| Compound | Symmetry | System | Method | Remark | Result |
|---|---|---|---|---|---|
| CeLaFe₄ intermetallic | F4̄3m, #216 | - | PET-OMat-S (machine-learned potential) | without LO-TO splitting | highest Γ-point phonon frequency 207 cm-1 |
| HfWMo2N4 | P2/m | at 2 GPa | revPBE | - | calculated energy band gap 0.00 eV |
| Fe8Co5Ni3 | P2/m | +1.6% biaxial strain in the (001) plane, other dimensions held | DFT (PBEsol) | - | density of states within about 0.4 eV of the Fermi energy 0.944 states/eV per atom; spin polarisation of the electronic states near the Fermi level -67.60 %; maximum local spin moment 2.783 Bohr magnetons |
| barium ruthenium manganese oxide (Ba₃Ru₂MnO₉) | P6₃/mmc, #194 | - | PBE+U | - | formation energy -2.38 eV/atom |